compound, case, theory, remark, result
aqueous cleavage of the Si-O bond of Si(OH)3-OAl(OH)3⁻ (a cluster model of a silicate of Al) by water (helped by H3PO4), "3 extra explicit H2O, [etchant] = 1 M, associative pathway", r2SCAN-D4/SMD//B3LYP-D4, "this method missed its lab check; the metal has fewer neighbors than in many solids, so may react far more easily than its film; the metal may hold too few waters; forms with a further bridge, which can be much lower, were left out", "effective activation Gibbs energy at 25 °C (maximum rise above the lowest preceding minimum, reactants included) 68.2 kJ mol⁻¹; log10 of the Eyring rate constant per bond (s⁻¹) at 25 °C and 1 M etchant 0.8"
"Si(OH)₃-NHSiH₃ + H₃PO₄ reaction in water (Si–N bond breaking, silicon nitride cluster model)", "6 extra explicit H2O, [etchant] = 1 M, associative pathway", r2SCAN-D4/SMD//B3LYP-D4, this method missed its lab check; ωB97M-V's Si-N barriers are far below those from measured etch rates, "effective activation Gibbs energy at 25 °C (maximum rise above the lowest preceding minimum, reactants included) 33.6 kJ mol⁻¹; log10 of the Eyring rate constant per bond (s⁻¹) at 25 °C and 1 M etchant 6.9"
"SiGe oxide etching by OH⁻(aq) (cluster Ge(OH)₃-OSiH₃, Ge-O bond broken)", "6 extra explicit H2O, [etchant] = 1 M, associative alternative to the lowest pathway found", PBE0-D3(BJ)/SMD//B3LYP-D4, this method missed its lab check, "effective activation Gibbs energy at 25 °C (maximum rise above the lowest preceding minimum, reactants included) 34.8 kJ mol⁻¹"
the aqueous oxidation of the Ge-Si bond of Ge(SiH3)2(OH)-SiH3 (a cluster model of SiGe) by peracetic acid with HF, "3 further explicit waters, etchant at 1 mol/L, its parts already together, one-step oxidation", ωB97M-V/SMD//B3LYP-D4, this method missed its lab check; ωB97M-V's barriers for Ge and SiGe are far above those from measured etch rates, largest free energy barrier at 25 °C measured from the reactants or any preceding on- or off-pathway minimum 76.3 kJ mol⁻¹; base-10 logarithm of the per-bond Eyring rate in s⁻¹ at 25 °C and a pre-associated etchant concentration of 1 mol L⁻¹ -0.6
aqueous Si-O scission with H₂PO₄⁻ as the etching species (Si(OSiH₃)(OH)F-OSiH₃ cluster for SiO₂), "3 extra explicit H2O, [etchant] = 1 M, associative alternative to the lowest pathway found", PBE0-D3(BJ)/SMD//B3LYP-D4, this method missed its lab check, "effective activation Gibbs energy at 25 °C (maximum rise above the lowest preceding minimum, reactants included) 52.1 kJ mol⁻¹"
the aqueous cleavage of the Si-N bond of Si(NH2)2-NH in the ring Si(NH2)2NH(SiH2NH)3 (a cluster model of silicon nitride) by HF2⁻, "3 further explicit waters, etchant at 1 mol/L, associative path", PBE0-D3(BJ)/SMD//B3LYP-D4, "this method missed its lab check; probably overstates the barrier, as another protonated group would leave first; ωB97M-V's Si-N barriers are far below those from measured etch rates", "effective activation Gibbs energy at 25 °C (maximum rise above the lowest preceding minimum, reactants included) 55.4 kJ mol⁻¹; log10 of the Eyring rate constant per bond (s⁻¹) at 25 °C and 1 M etchant 3.1"
aqueous cleavage of the Si-O bond of Si(OSi(OH)3)F2-OSi(OH)3 (a cluster model of SiO2) by HF2⁻, "3 extra explicit H2O, [etchant] = 1 M, associative alternative to the lowest pathway found", r2SCAN-D4/SMD//B3LYP-D4, "this method missed its lab check; rough, as a constrained structure stands in for a saddle", "effective activation Gibbs energy at 25 °C (maximum rise above the lowest preceding minimum, reactants included) 28.5 kJ mol⁻¹"
H₂O₂-mediated oxidation of the silicon model compound Si(SiH₃)₃–H at the Si–H bond in aqueous solution, "3 extra explicit waters, c(etchant) = 1 mol/L, oxidation in one step", r2SCAN-D4/SMD//B3LYP-D4, this method missed its lab check; another saddle is lower in this method, "effective activation Gibbs energy at 25 °C (maximum rise above the lowest preceding minimum, reactants included) 105.0 kJ mol⁻¹; log10 of the Eyring rate constant per bond (s⁻¹) at 25 °C and 1 M etchant -5.6"
"wet-etch step in which aqueous H₃PO₄ breaks the Sn-O bond of Sn(OH)₃-OGa(OH)₂(H₂O) (cluster model of an IGZO- or ITO-type oxide of In, Ga, Zn or Sn)", "microsolvated by 3 extra waters, 1 mol/L etchant, metal binds the entering ligand first", PBE0-D3(BJ)/SMD//B3LYP-D4, "this method missed its lab check; a lower path may exist; the metal has fewer neighbors than in many solids, so may react far more easily than its film; the metal may hold too few waters; ωB97M-V's barriers on metals are below measured ones; forms with a further bridge, which can be much lower, were left out", "effective activation Gibbs energy at 25 °C (maximum rise above the lowest preceding minimum, reactants included) 61.5 kJ mol⁻¹; log10 of the Eyring rate constant per bond (s⁻¹) at 25 °C and 1 M etchant 2.0"
the aqueous cleavage of the B-O bond of BF2-OSi(OH)3 (a cluster model of borosilicate glass) by H3PO4 with H3O⁺, "3 further explicit waters, etchant at 1 mol/L, its parts already together, associative path", r2SCAN-D4/SMD//B3LYP-D4, this method missed its lab check, "effective activation Gibbs energy at 25 °C (maximum rise above the lowest preceding minimum, reactants included) 51.2 kJ mol⁻¹; base-10 logarithm of the per-bond Eyring rate in s⁻¹ at 25 °C and a pre-associated etchant concentration of 1 mol L⁻¹ 3.8"
"aqueous reaction Si(NH₂)₂F-N(SiH₃)₂ + H₂PO₄⁻ (Si–N scission, SiN_x cluster model)", "3 extra explicit H2O, [etchant] = 1 M, associative pathway", PBE0-D3(BJ)/SMD//B3LYP-D4, "this method missed its lab check; probably overstates the barrier, as another protonated group would leave first; ωB97M-V's Si-N barriers are far below those from measured etch rates", "effective activation Gibbs energy at 25 °C (maximum rise above the lowest preceding minimum, reactants included) 50.4 kJ mol⁻¹; log10 of the Eyring rate constant per bond (s⁻¹) at 25 °C and 1 M etchant 4.0"
"Ge-O bond breaking by H₂O₂(aq), without O-O scission, in GeO₂ modeled as a Ge(OGeH₃)(OH)₂-OGeH₃ cluster", "3 extra explicit H2O, [etchant] = 1 M, associative pathway", ωB97M-V/C-PCM//B3LYP-D4, this method missed its lab check, "effective activation Gibbs energy at 25 °C (maximum rise above the lowest preceding minimum, reactants included) 57.5 kJ mol⁻¹; log10 of the Eyring rate constant per bond (s⁻¹) at 25 °C and 1 M etchant 2.7"
splitting of the Si–Cl bond in Si(SiH₃)₃–Cl (a cluster mimicking Si after halogen-based etching) by molecular water under aqueous conditions, "direct mechanism in pure water, no adduct, 6 extra explicit H2O", r2SCAN-D4/SMD//B3LYP-D4, this method missed its lab check, "effective activation Gibbs energy at 25 °C (maximum rise above the lowest preceding minimum, reactants included) 33.9 kJ mol⁻¹; log10 of the pseudo-first-order Eyring rate constant per bond in s⁻¹ at 25 °C in pure water 6.9"
HF₂⁻-induced splitting of the Si–Si linkage in SiF₃-SiH₃ (a molecular model of silicon) in water with NH₄⁺ present, "microsolvated by 3 additional H2O, c(preassociated etchant) = 1 mol/L, associative path", r2SCAN-D4/SMD//B3LYP-D4, this method missed its lab check, "effective activation Gibbs energy at 25 °C (maximum rise above the lowest preceding minimum, reactants included) 52.8 kJ mol⁻¹; base-10 logarithm of the per-bond Eyring rate in s⁻¹ at 25 °C and a pre-associated etchant concentration of 1 mol L⁻¹ 3.5"
HF-induced splitting of InCl₂(H₂O)-AsH₂ (InAs model cluster) at its In–As bond under aqueous conditions, "+3 explicit H₂O, c(etchant) = 1 mol/L, metal first coordinates the entering group, alternative to the most favorable path found", r2SCAN-D4/SMD//B3LYP-D4, "this method missed its lab check; the vibrations don't confirm a saddle; the metal has fewer neighbors than in many solids, so may react far more easily than its film; the metal may hold too few waters; ωB97M-V's barriers on metals are below measured ones", "effective activation Gibbs energy at 25 °C (maximum rise above the lowest preceding minimum, reactants included) 60.2 kJ mol⁻¹"
reaction of SiH₃-H with aqueous H₃O⁺ that breaks the Si-H bond by acid hydrolysis, "3 more waters included explicitly, 1 mol dm⁻³ etchant, proceeds directly with no adduct", ωB97M-V/C-PCM//B3LYP-D4, "this method missed its lab check; probably too high, as the hydronium must stay beside the bond", "effective activation Gibbs energy at 25 °C (maximum rise above the lowest preceding minimum, reactants included) 128.6 kJ mol⁻¹; log10 of the Eyring rate constant per bond (s⁻¹) at 25 °C and 1 M etchant -9.7"
Ga-Sb bond oxidation in an aqueous medium with H₂O₂ as the oxidizing agent (GaSb represented by a GaCl₂(H₂O)-SbH₂ cluster), "3 further explicit waters, etchant at 1 mol/L, a second alternative to the lowest path found, multistep oxidation", ωB97M-V/C-PCM//B3LYP-D4, "this method missed its lab check; the vibrations don't confirm a saddle; probably too high, as this functional overestimates saddles with a long O-O bond; the metal has fewer neighbors than in many solids, so may react far more easily than its film; the metal may hold too few waters; ωB97M-V's barriers on metals are below measured ones", "effective activation Gibbs energy at 25 °C (maximum rise above the lowest preceding minimum, reactants included) 120.3 kJ mol⁻¹"
"silicon–silicon bond cleavage of SiH₃–SiH₃ by F⁻ in water, modelling silicon", "+1 explicit H2O, [etchant] = 1 M, associative route", PBE0-D3(BJ)/SMD//B3LYP-D4, "this method missed its lab check; rough, as its top isn't a saddle; with so few waters the barrier may be far off", "effective activation Gibbs energy at 25 °C (maximum rise above the lowest preceding minimum, reactants included) 58.1 kJ mol⁻¹; log10 of the Eyring rate constant per bond (s⁻¹) at 25 °C and 1 M etchant 2.6"
the aqueous cleavage of the Si-C bond of Si(OH)3-CH3 (a cluster model of a low-k organosilicate) by acid hydrolysis with H3O⁺, "1 further explicit water, etchant at 1 mol/L, dissociative path", ωB97M-V/SMD//B3LYP-D4, this method missed its lab check; with so few waters the barrier may be far off, "effective activation Gibbs energy at 25 °C (maximum rise above the lowest preceding minimum, reactants included) 159.4 kJ mol⁻¹; log10 of the Eyring rate constant per bond (s⁻¹) at 25 °C and 1 M etchant -15.1; log_10 of the per-bond second-order Eyring rate constant (M⁻¹ s⁻¹) at 25 °C in the dilute limit -15.1"
Si-Si oxidation in the Si(SiH₃)(OH)₂-SiH₃ silicon cluster model by H₂O₂(aq), "6 additional explicit waters, etchant concentration 1 mol L⁻¹, via a stepwise oxidation mechanism, not the lowest route located", LC-ωPBE-D3(BJ)/SMD//B3LYP-D4, this method missed its lab check, "effective activation Gibbs energy at 25 °C (maximum rise above the lowest preceding minimum, reactants included) 116.1 kJ mol⁻¹"
HF-induced splitting of SiF₃-OSi(OH)₃ (SiO₂ model cluster) at its Si–O bond under aqueous conditions, "1 M etchant, no further explicit water, associative path", PBE0-D3(BJ)/SMD//B3LYP-D4, this method missed its lab check, "effective activation Gibbs energy at 25 °C (maximum rise above the lowest preceding minimum, reactants included) 101.2 kJ mol⁻¹; log10 of the Eyring rate constant per bond (s⁻¹) at 25 °C and 1 M etchant -4.9"
Ge–Si bond cleavage in GeH(SiH₃)(OH)-SiH₃ (SiGe cluster model) by OH⁻ and N(CH₃)₄⁺ in aqueous solution, "microsolvated by 3 additional H2O, c(preassociated etchant) = 1 mol/L, direct path without an adduct", PBE0-D3(BJ)/SMD//B3LYP-D4, this method missed its lab check; ωB97M-V's barriers for Ge and SiGe are far above those from measured etch rates, "effective activation Gibbs energy at 25 °C (maximum rise above the lowest preceding minimum, reactants included) 86.5 kJ mol⁻¹; base-10 logarithm of the per-bond Eyring rate in s⁻¹ at 25 °C and a pre-associated etchant concentration of 1 mol L⁻¹ -2.4"
aqueous Hf-O scission with H₂PO₄⁻ as the etching species (Hf(OH)₃-OHf(OH)₃ cluster for HfO₂), "microsolvated by 3 extra waters, 1 mol/L etchant, metal binds the entering ligand first", r2SCAN-D4/SMD//B3LYP-D4, "this method missed its lab check; the metal has fewer neighbors than in many solids, so may react far more easily than its film; the metal may hold too few waters; ωB97M-V's barriers on metals are below measured ones; forms with a further bridge, which can be much lower, were left out", "effective activation Gibbs energy at 25 °C (maximum rise above the lowest preceding minimum, reactants included) 39.1 kJ mol⁻¹; log10 of the Eyring rate constant per bond (s⁻¹) at 25 °C and 1 M etchant 5.9"
"the aqueous cleavage of the Si-C bond of SiF3-CH=CH2 (a cluster model of a low-k film, as made or after a plasma) by OH⁻", "3 further explicit waters, etchant at 1 mol/L, associative path", PBE0-D3(BJ)/SMD//B3LYP-D4, this method missed its lab check, "effective activation Gibbs energy at 25 °C (maximum rise above the lowest preceding minimum, reactants included) 124.8 kJ mol⁻¹; log10 of the Eyring rate constant per bond (s⁻¹) at 25 °C and 1 M etchant -9.1"
"cleavage of the SiF₂-Si back bond (the Si-Si bond) by aqueous HF₂⁻ and NH₄⁺ on an edge of a ten-atom Si cluster capped with H, representing a Si(100) face", "3 extra explicit H2O, [preassociated etchant] = 1 M, associative alternative to the lowest-energy path found", PBE0-D3(BJ)/SMD//B3LYP-D4, "this method missed its lab check; rough, as a constrained structure stands in for a saddle", "effective activation Gibbs energy at 25 °C (maximum rise above the lowest preceding minimum, reactants included) 57.2 kJ mol⁻¹"
aqueous reaction of two HF cleaving the Si-C bond of the SiC-or-SiCO cluster model Si(OH)F₂-CH₂SiH₃, "microsolvated by 3 additional H2O, c(preassociated etchant) = 1 mol/L, associative path", PBE0-D3(BJ)/SMD//B3LYP-D4, "this method missed its lab check; B3LYP-D4 and ωB97M-V disagree, so the saddle may be misplaced", "effective activation Gibbs energy at 25 °C (maximum rise above the lowest preceding minimum, reactants included) 143.2 kJ mol⁻¹; base-10 logarithm of the per-bond Eyring rate in s⁻¹ at 25 °C and a pre-associated etchant concentration of 1 mol L⁻¹ -12.3"
"cleavage of the Si(OH)F-Si back bond (the Si-Si bond) by aqueous HF₂⁻ and NH₄⁺ on an edge of a ten-atom Si cluster capped with H, representing a Si(100) face", "microsolvated by 3 additional H2O, c(preassociated etchant) = 1 mol/L, associative path", r2SCAN-D4/SMD//B3LYP-D4, this method missed its lab check, "effective activation Gibbs energy at 25 °C (maximum rise above the lowest preceding minimum, reactants included) 44.7 kJ mol⁻¹; base-10 logarithm of the per-bond Eyring rate in s⁻¹ at 25 °C and a pre-associated etchant concentration of 1 mol L⁻¹ 5.0"
"aqueous Si(GeH₃)(OH)F-GeH₃ + F⁻ reaction (Si–Ge cleavage, SiGe cluster model)", "3 extra explicit H2O, [etchant] = 1 M, associative pathway", PBE0-D3(BJ)/SMD//B3LYP-D4, this method missed its lab check; ωB97M-V's barriers for Ge and SiGe are far above those from measured etch rates, "effective activation Gibbs energy at 25 °C (maximum rise above the lowest preceding minimum, reactants included) 32.9 kJ mol⁻¹; log10 of the Eyring rate constant per bond (s⁻¹) at 25 °C and 1 M etchant 7.0"
the aqueous cleavage of the Al-O bond of [AlF2(H2O)3-OH2]⁺ by water, "3 further explicit waters, in pure water, water exchange", DLPNO-CCSD(T)/CBS//B3LYP-D4 plus ωB97M-V/SMD solvation, this method missed its lab check; ωB97M-V's barriers on metals are below measured ones, "effective activation Gibbs energy at 25 °C (maximum rise above the lowest preceding minimum, reactants included) 37.0 kJ mol⁻¹; log10 of the pseudo-first-order Eyring rate constant per bond in s⁻¹ at 25 °C in pure water 6.3"
aqueous Ge-O scission with HF₂⁻ as the etching species (Ge(OH)F₂-OGe(OH)₃ cluster for GeO₂), "3 extra explicit H2O, [etchant] = 1 M, associative alternative to the lowest pathway found", ωB97M-V/C-PCM//B3LYP-D4, this method missed its lab check, "effective activation Gibbs energy at 25 °C (maximum rise above the lowest preceding minimum, reactants included) 36.9 kJ mol⁻¹"
neutral hydrolysis of the Si–O bond in the Zr silicate model cluster SiF₃-OZr(OH)₃ in water, "3 additional explicit water molecules, pure water, associative mechanism", ωB97M-V/C-PCM//B3LYP-D4, "this method missed its lab check; the metal has fewer neighbors than in many solids, so may react far more easily than its film; the metal may hold too few waters; forms with a further bridge, which can be much lower, were left out", "effective activation Gibbs energy at 25 °C (maximum rise above the lowest preceding minimum, reactants included) 46.9 kJ mol⁻¹; log10 of the pseudo-first-order Eyring rate constant per bond in s⁻¹ at 25 °C in pure water 4.6"
aqueous cleavage of the Si-H bond of Si-H on the dimer of a nine-atom cage cut from Si(100) and capped with H (a cluster model of silicon) by NH2O⁻, "3 additional explicit water molecules, 1 M etchant, associative mechanism, second alternative to the lowest pathway found", PBE0-D3(BJ)/SMD//B3LYP-D4, "this method missed its lab check; rough, as a constrained structure stands in for a saddle", "effective activation Gibbs energy at 25 °C (maximum rise above the lowest preceding minimum, reactants included) 81.6 kJ mol⁻¹"